crystal, space group, case, theory, remark, result
surface reaction Ir(acac)3(ads) → Ir(acac)2(ads) + acac(ads) on Ir(111) at an initial O coverage of 5.0 nm⁻², -, "1.61 nm² cell, acac: acetylacetonate", harmonic transition-state theory on r2SCAN+rVV10//rev-vdW-DF2, "the same calculation in rev-vdW-DF2 missed its lab check on clean surfaces' barriers; DFT didn't follow the whole path; may be too fast, as any rise to the separated fragments isn't counted", log10(kf/s⁻¹) at 200 °C -0.7; log10(kf/s⁻¹) at 300 °C 1.9; log10(kf/s⁻¹) at 400 °C 3.7
amorphous InGaZnO₄ quenched at 270 K/ps, -, "O atom (neighbours Ga at 1.95 Å (which has 5 O), Zn at 1.98 Å (4 O), Zn at 2.10 Å (5 O), In at 2.37 Å (6 O)), melt-quench model no. 4, without defects, 1 eV smearing, energy calibration from the experimental ZnO peak position", r2SCAN with a full core hole, not checked against measurements; a learned potential made the glass, cross section at the 1st of 3 maxima in the O K-edge NEXAFS spectrum 1.21 Mb; O K-edge XAS peak cross-section (peak 2 of 3) 0.88 Mb; absolute height of the 3rd of 3 oxygen K-edge absorption peaks 0.62 Mb
the reaction SiBr2I* → SiBrI* + Br* on Si-terminated TaSi2(10-12), -, -, harmonic transition-state theory on rev-vdW-DF2, this method missed its lab check on barriers, "log10(kf/s⁻¹) at 200 °C 10.0; log10(kf/s⁻¹) at 300 °C 10.5; log10(kf/s⁻¹) at 400 °C 10.8; log10 of the reverse rate constant in s⁻¹ at 300 °C, per site at unit coverages 8.2"
amorphous indium gallium oxide with an atomic In:Ga ratio of 1:1, -, "In atom (bonded to 6 O; to 5 O without the defect; 3.60 Å from the defect) at interstitial H (charge -1; as H on metal; nearest metals Ga at 1.7 Å, In at 2.0 Å, In at 2.7 Å, Ga at 3.0 Å and In at 3.6 Å)", HSE06 on r2SCAN geometries, "such values missed their lab check, which had only other elements; a learned potential made the glass; usually not the lowest form at this charge", ¹¹⁵In quadrupole coupling C_Q (eQV_zz/h) 234 MHz
aluminium antimonide, "F-43m, No. 216", F_Sb, r2SCAN+rVV10 with HSE06 band edges, "spin-orbit coupling matters here, and is left out", (2+/0) transition level above the valence band 0.35 eV; (2+/0) transition level below the conduction band 1.40 eV; (0/2-) transition level above the valence band 1.14 eV; (0/2-) transition level below the conduction band 0.62 eV
sapphire (aluminum(III) oxide), -, "Wᵢ, charge 0, atom: O with 4 Al at 1.85 to 2.21 Å and 1 W at 2.20 Å, 2.2 Å from the defect", PBEsol ΔSCF on r2SCAN geometries, such values missed their lab check, O 1s core-level binding energy shift from the defect-free crystal -0.29 eV
"O vacancy with 2 neighboring O replaced by 2 N, near the a-Al₂O₃/a-InGaZnO₄ interface", -, 2.4 Å from interface 1 on the amorphous InGaZnO₄ side, HISS, one site in one model; shallow levels aren't counted; a nearby site is lower; a lower state of another sort isn't counted; the defect moves or rebonds away from this site; includes a wider rearrangement of the stack, stable charge state q at EF = EV (amorphous InGaZnO₄) 4 e; thermodynamically stable charge state for EF at the a-InGaZnO₄ CBM 0.00 e
"methylated a-SiO₂ slab modeling SiOCH, bearing 2.8 Si-CH₃ groups and 1.4 OH groups per nm²", -, "reaction O-H* + Ru(dmpd)2 → O-Ru(dmpd)* + Hdmpd (Ru(dmpd)2 = bis(2,4-dimethylpentadienyl)ruthenium), at a gas pressure of 10 Pa, in a 1.45 nm² simulation cell", transition-state theory on HSE06-D3(BJ)//r2SCAN+rVV10, r2SCAN+rVV10 missed its lab check on sticking probabilities; one patch of a glass that a learned potential made; the saddle may be that of another motion; the slab may have a lower form, "log10 of the net rate per site in s⁻¹ at 150 °C, ignoring competing reactions -5.6; log10 of the net rate per site in s⁻¹ at 250 °C, ignoring competing reactions -4.6; log10 of the net rate per site in s⁻¹ at 350 °C, ignoring competing reactions -4.0; log10 of the net rate per site in s⁻¹ at 450 °C, ignoring competing reactions -3.5"
ZB gallium monoarsenide, -, "H_As, neutral charge state, relaxed off-site H, interstitial-vacancy-like configuration", HSE06 (partly with r2SCAN force constants) + T-matrix and Boltzmann transport, "the same calculation in r2SCAN missed its lab check; from a small supercell, whose images affect the defect strongly; rough, as an atom is too loosely held to be harmonic", critical defect density nc for a 10% loss of lattice thermal conductivity (LTC) at 300 K 1.8e+18 cm⁻³; critical defect density nc for a 50% loss of lattice thermal conductivity (LTC) at 300 K 2.9e+19 cm⁻³
"fluorinated wurtzite ZnO(10-10), with 11.9 F per nm²", -, "reaction Zn(CH3CN)2* + 2 F* → Zn vacancy + ZnF2(CH3CN)2(g) at a top Zn atom (originally bonded to 4 F and 1 O), 1.34 nm² cell", HSE06-D3(BJ)//r2SCAN+rVV10, "not checked against measurements; the surface is metastable, as it has a lower form", desorption energy of the volatile etch product 3.21 eV
"Mo(C₆H₆)₂ on NH-terminated TiN(111), with 1 ML NH in the next-layer N sites", -, 1.08 intact molecules per nm², r2SCAN+rVV10, an idealized termination, "deformation energy of the surface 0.04 eV; adsorbate contribution to the deformation energy 0.00 eV; interaction term of the adsorption energy, with adsorbate and surface in their deformed geometries -0.67 eV; non-local van der Waals contribution to the adsorption energy -0.53 eV"
hydrogenated amorphous silicon carbide (SiC:H) with 42% H (modelled as Si40C44H60), -, "reaction Si-H + HF → Si-F + H2 of one molecule with one Si-H bond, at one 1.49 Å bond picked as typical, with the attacked Si bonded to 2 H and 2 C, and the leaving H to 1 Si", transition-state theory on r2SCAN+rVV10, not checked against measurements; the glass is a bond-switching model; may be several orders of magnitude too high; no tunnelling or back reaction, "log10 of the reaction rate constant k in s⁻¹ at 25 °C, starting from the molecular precursor state beside the bond -15.0; log10(r/s⁻¹) for the per-bond rate r at 25 °C and an equilibrium gas pressure of 1 bar -15.4"
O vacancy in a sandwich of amorphous Al₂O₃ between TiN(001) electrodes, -, "in a-Al₂O₃, 8.7 Å from the outermost atomic plane of the electrode at interface 2, coordinated by 3 Al, 8.6×10¹³ cm⁻²", LAK, one site in one model, defect charge state in electronic equilibrium with the electrode 0.00 e; number of electrons transferred from the defect to the electrode (Bader) 0.00
calcium–titanium neutral-atom pair in isolation, -, "lowest electronic state found, relative to the separated-atom limit", scalar-relativistic LDA, not checked against measurements, two-body interaction energy at 0.2 Å separation 8447.1 eV; two-body interaction energy at 0.25 Å separation 5348.8 eV; two-body interaction energy at 0.3 Å separation 3511.6 eV; two-body interaction energy at 0.35 Å separation 2392.5 eV; two-body interaction energy at 0.4 Å separation 1673.3 eV; two-body interaction energy at 0.45 Å separation 1204.8 eV
the reaction cyclo[CCCHCHCH]* → CHCHCHCC* on Ni-terminated δ-Ni2Si(100) (axes b < a < c), -, -, harmonic transition-state theory on optB88-vdW//rev-vdW-DF2, the same calculation in rev-vdW-DF2 missed its lab check on barriers, log10(kf/s⁻¹) at 200 °C -0.4; log10(kf/s⁻¹) at 300 °C 1.9; log10(kf/s⁻¹) at 400 °C 3.6; log10(k_rev/s⁻¹) at 300 °C 8.8
a free-standing (010) film of 6 cation layers cut from monoclinic (P21/c) Hf0.5Zr0.5O2, -, "Hf and Zr in alternate planes, with 2 NH3 taken up on each face per 27 Å² cell", LDA on r2SCAN+rVV10 geometries, not checked against measurements, "surface formation energy (mean of both faces, relative to the crystal and free NH3 at 0 K) 0.33 J m⁻²; energy with respect to the bulk monoclinic (P21/c) phase and isolated NH₃ at 0 K 91.2 meV per cation; total-energy change on adsorption per NH₃ added to the pristine slab (negative if stabilizing) -1.092 eV"
ZnF2(110), -, "reaction Zn(OCH3)* + F* → Zn vacancy + ZnF(OCH3)(g) at a top Zn atom (originally bonded to 5 F), 1.65 nm² cell", RPBE//r2SCAN+rVV10, not checked against measurements, desorption energy of the volatile etch product 1.93 eV
aqueous half-reaction [CrO2Cl2(OH)]⁻ + H2O + 3 H⁺ + 3 e⁻ ⇌ [CrCl2(OH)2(H2O)2]⁻, -, -, r2SCAN-D4/SMD//B3LYP-D4 with no outer waters, the same calculation in ωB97M-V/SMD missed its lab check; the method's mean absolute error on like measurements is 0.26 V, standard electrode potential vs SHE 0.91 V
"Ru (0001), bare", -, "tetrakis(dimethylamido)hafnium adsorbed on a full inhibitor layer of CF3COOH (bound by CF3COOH → C2O2F3* + ½ H2; 6.3 per nm²), slab cell with a surface area of 1.57 nm²", optB88-vdW//r2SCAN+rVV10, "not checked against measurements; the adsorbed precursor is ionized, so this holds only at about one per cell", molecular adsorption energy (negative if bound) -1.18 eV
diamond cubic elemental silicon, "Fd-3m, No. 227", "B_Si–Mnᵢ, charge +1, spin 5/2, about C3v symmetry, nucleus: Si with 1 B at 2.18 Å, 3 Si at 2.37 to 2.48 Å and 1 Mn at 2.60 Å, 2.6 Å from the atom with the most spin, mean of 3 alike", DD-PBE0 on HSE06 geometries, the isotropic part lacks core polarization, ²⁹Si isotropic hyperfine coupling constant -2.29 MHz; A_dip(²⁹Si) (A∥ = A_iso + 2A_dip) -1.70 MHz
interstitial O in amorphous In-Ga-Zn oxide (In:Ga:Zn = 2:1:1), -, "at a site where it rests at charge 0 as a peroxide ion, with O bonded to In at 2.25 Å, In at 2.38 Å, In at 2.43 Å, and O bonded to In at 2.27 Å, Ga at 2.34 Å, In at 2.47 Å", HSE06 (relaxed in HSE06), "a learned potential made the glass; not checked against measurements, and a related check on crystals missed; one site in one model; includes a lasting rearrangement of the glass", (0/-) acceptor level below the conduction band 0.54 eV; (-/2-) double acceptor level below the conduction band 1.01 eV; (0/2-) transition level above the valence band 1.62 eV; (0/-) acceptor level above the valence band 1.85 eV; (-/2-) double acceptor level above the valence band 1.38 eV
hafnium(IV) silicate, "I4₁/amd, No. 141", "W diffusing interstitially, path: the lowest for long-range travel along one line, charge +2", HSE06 hybrid DFT, not checked against measurements, diffusion energy barrier 1.12 eV; ΔVm (> 0 if the migration barrier rises under compression) 3.7 Å3
monoclinic ZrO2, P21/c, "Os on Zr's site, net spin 2 μB at charge +2 and 3 μB at charge +1", HSE06 hybrid DFT, "a lower electronic state was found; the carrier changes its orbital on the way; from an extrapolated curve; such barriers missed their lab check, and real ones can be far lower", "electron capture barrier Eb (classical, CCD, initial charge state q = +2) 1.34 eV"
"β-Si3N4(0001) with 6.0 OH and 6.0 NH per nm², carrying the product of O-H* + MoCl5 → O-MoCl4* + HCl", -, "reaction MoCl4* + H2 → MoHCl3* + HCl, slab cell with a surface area of 1.50 nm²", r2SCAN+rVV10, not checked against measurements; the precursor's own reaction is doubtful; the slab has a lower form, "barrier height measured from the adsorbed state 0.97 eV; TS energy relative to separated reactants 0.95 eV; ΔE_rxn (separated reactants → adsorbed products) 0.62 eV; ΔE, separated reactants → separated products 0.99 eV; desorption energy E_des of the gas-phase product 0.37 eV"
amorphous phase of In-Ga-Zn-O with 4:2:3 cation stoichiometry, -, "O atom (neighbours Zn at 1.94 Å (which has 4 O), In at 2.09 Å (6 O), In at 2.15 Å (6 O), Zn at 2.17 Å (5 O)), melt-quench model no. 2, without defects, 1 eV smearing, energy calibration from the experimental ZnO peak position", r2SCAN with a full core hole, not checked against measurements; a learned potential made the glass, cross section at the 1st of 3 maxima in the O K-edge NEXAFS spectrum 0.89 Mb; O K-edge XAS peak cross-section (peak 2 of 3) 0.85 Mb; absolute height of the 3rd of 3 oxygen K-edge absorption peaks 0.71 Mb
the gas-phase reaction Al(Me-amd)(CH3)2 → Al(CH3)3 + CH3NCNCH3, -, "Me-amd: N,N'-dimethylacetamidinate", transition-state theory on CCSD(T)//PBE0-D3(BJ) with Lindemann falloff, "the same calculation in ωB97M-V missed its lab check on main-group rates; the saddle lies below the separated products; a bond opens before this saddle, over an unknown barrier", "log10 of an upper bound on the rate constant in s⁻¹ at 300 °C, in 100 Pa of N₂ -9.5"
"a-SiBCN (8 at.% H, Si₂₈B₂₄N₅₄C₈H₁₀ supercell)", -, "one Ar atom, most favorable site in one cell, center to nearest glass atom 2.57 Å before insertion, shortest contact after insertion 2.59 Å for Ar–H, no thermal motion", r2SCAN+rVV10, the glass is a bond-switching model, "highest harmonic frequency from the guest-only partial Hessian 150 1/cm; harmonic wavenumber ν̃ of the 2nd highest guest mode in a rigid glass matrix 100 1/cm; ω_harm of the guest (3rd highest mode, fixed host) 60 1/cm"
electron-induced heterolytic cleavage ZrCl₄(AsH₃) → ZrCl₃(AsH₃)⁺ + Cl⁻ in the gas phase, -, -, B2GP-PLYP-D3(BJ)//ωB97X-D3(BJ), not checked against measurements, minimum energy thermochemically required for the reaction at 0 K 7.66 eV
CHNH₂* → CHNH* + H* on Mo(321), -, -, RPBE//rev-vdW-DF2, not checked against measurements, "surface reaction energy ΔE, each adsorbate in its own cell -0.89 eV"
rock salt zirconium(III) nitride, "Fm-3m, No. 225", Y_Zr, DFT (PBEsol), not checked against measurements, "elastic dipole P, with Pij = P δij (positive for expansion of the host) 6.5 eV"
"As-substituted 2H-WSe₂ (P63/mmc, 1% of Se replaced, N_As = 3.2×10²⁰ cm⁻³)", -, "neutral dopants periodically arranged in the layered bulk, cell fixed to the undoped r2SCAN+rVV10 one, spin-orbit interaction omitted", r2SCAN on r2SCAN+rVV10 geometries, not checked against measurements; the sampled k-points may miss some valleys, "depth of the Fermi level below the VBM (pristine host, same hole density, compensating jellium) 0.199 eV"
polar orthorhombic HfO₂ (space group 29) with cation-site Sc at 6.25% and compensating O vacancies on 1.56% of the O sublattice, -, "(001)-oriented film, ε = -3% (biaxial), one Hf₃₀Sc₂O₆₃ special quasirandom structure, monodomain, x1 along the long cell axis, x3 along P referenced to fluorite", DFT (PBEsol), not checked against measurements, stiffness tensor element c44 88 GPa; stiffness tensor element c55 100 GPa; stiffness tensor element c66 144 GPa